Compound & Symmetry & Functional & Result \\
\hline
CsKNa2Se2 & P4mm & PET-OMat-S (machine-learned potential) & elastic constant C44 7.47 GPa; Poisson's ratio (Hill average) 0.294; longitudinal speed of sound in a polycrystal 3.051 km/s; transverse speed of sound in a polycrystal 1.649 km/s; elastic Debye temperature 171.6 K \\
FeMn$_{2}$V$_{3}$ & #123 & MACE-MPA-0 (machine-learned potential) & elastic constant C44 88.34 GPa; Poisson's ratio (Hill average) 0.308; longitudinal speed of sound in a polycrystal 6.959 km/s; transverse speed of sound in a polycrystal 3.664 km/s; elastic Debye temperature 535.0 K \\
NbTa$_{2}$K$_{3}$O$_{9}$ & #164 & MACE-MPA-0 (machine-learned potential) & elastic constant C44 126.6 GPa; Poisson's ratio (Hill average) 0.235; longitudinal speed of sound in a polycrystal 7.234 km/s; transverse speed of sound in a polycrystal 4.256 km/s; elastic Debye temperature 594.6 K \\
RhMo$_{2}$V$_{3}$ & #123 & PET-OMAD-S (machine-learned potential) & elastic constant C44 51.74 GPa; Poisson's ratio (Hill average) 0.367; longitudinal speed of sound in a polycrystal 5.848 km/s; transverse speed of sound in a polycrystal 2.682 km/s; elastic Debye temperature 375.3 K \\
Ga$_{4}$PAsSb$_{2}$ & #115 & LDA & elastic constant C44 47.13 GPa; Poisson's ratio (Hill average) 0.255; Vickers hardness (empirical estimate) 5.752 GPa; longitudinal speed of sound in a polycrystal 4.638 km/s; transverse speed of sound in a polycrystal 2.660 km/s; elastic Debye temperature 304.0 K \\
Hg$_{3}$BeS$_{4}$ & #121 & PET-OMat-S+D3(BJ) (machine-learned potential) & elastic constant C44 30.38 GPa; Poisson's ratio (Hill average) 0.345; longitudinal speed of sound in a polycrystal 3.720 km/s; transverse speed of sound in a polycrystal 1.808 km/s; elastic Debye temperature 215.2 K \\
InAuCo$_{2}$ & #123 & MACE-MPA-0 (machine-learned potential) & elastic constant C44 92.94 GPa; Poisson's ratio (Hill average) 0.325; longitudinal speed of sound in a polycrystal 4.194 km/s; transverse speed of sound in a polycrystal 2.136 km/s; elastic Debye temperature 288.9 K \\
In4PAsSb2 & P-42m & r2SCAN & elastic constant C44 33.36 GPa; Poisson's ratio (Hill average) 0.285; Vickers hardness (empirical estimate) 3.912 GPa; longitudinal speed of sound in a polycrystal 3.988 km/s; transverse speed of sound in a polycrystal 2.187 km/s; elastic Debye temperature 231.1 K \\
Ca$_{4}$AsS$_{2}$Cl & #139 & PET-MAD-S 1.6 (machine-learned potential) & elastic constant C44 26.69 GPa; Poisson's ratio (Hill average) 0.219; longitudinal speed of sound in a polycrystal 5.718 km/s; transverse speed of sound in a polycrystal 3.430 km/s; elastic Debye temperature 389.3 K \\
InZrY$_{2}$O & #123 & MACE-MPA-0 (machine-learned potential) & elastic constant C44 57.48 GPa; Poisson's ratio (Hill average) 0.259; longitudinal speed of sound in a polycrystal 4.821 km/s; transverse speed of sound in a polycrystal 2.750 km/s; elastic Debye temperature 330.1 K \\
Cd$_{5}$HgS$_{2}$Te$_{4}$ & #156 & PET-MAD-S 1.6 (machine-learned potential) & elastic constant C44 9.32 GPa; Poisson's ratio (Hill average) 0.368; longitudinal speed of sound in a polycrystal 3.193 km/s; transverse speed of sound in a polycrystal 1.459 km/s; elastic Debye temperature 154.5 K \\
Cd9InSb2 & P-3m1 & MACE-MPA-0 (machine-learned potential) & elastic constant C44 12.36 GPa; Poisson's ratio (Hill average) 0.430 \\
IrNbHfTi & #216 & PBEsol & elastic constant C44 62.72 GPa; Drude plasma energy (mean over directions) 5.840 eV; resistivity times mean free path, ρλ (mean over directions) 7.141 10⁻¹⁶ Ω m²; Poisson's ratio (Hill average) 0.344; longitudinal speed of sound in a polycrystal 4.671 km/s; transverse speed of sound in a polycrystal 2.279 km/s \\
YScN$_{2}$ & #129 & PBEsol & elastic constant C44 137.7 GPa; Poisson's ratio (Hill average) 0.198; longitudinal speed of sound in a polycrystal 8.386 km/s; transverse speed of sound in a polycrystal 5.146 km/s; elastic Debye temperature 722.1 K \\
MgAgCl3 & P-31m & PET-MAD-S 1.6 (machine-learned potential) & elastic constant C44 0.66 GPa; Poisson's ratio (Hill average) 0.373 \\
Ba2Ag2SnAs & P-6m2 & MACE-MPA-0 (machine-learned potential) & elastic constant C44 20.71 GPa; Poisson's ratio (Hill average) 0.263; longitudinal speed of sound in a polycrystal 3.063 km/s; transverse speed of sound in a polycrystal 1.738 km/s; elastic Debye temperature 183.3 K \\